First-principles data

With DFT-HSE06, we obtain for Sm2Ti2O7 in Fd-3m (remark: 4f levels left out) a calculated minimum direct band gap of 4.49 eV. When it is measured, the optical gap is 3.8 eV (pyrochlore, powder, 298 K, direct, UV-visible absorption Tauc plot).
With r2SCAN+rVV10, we obtain for the orthorhombic Te₂SO₇(010) surface in #31 an electron affinity at the semilocal level of 4.36 eV and an ionisation energy I at the semilocal level of 8.50 eV.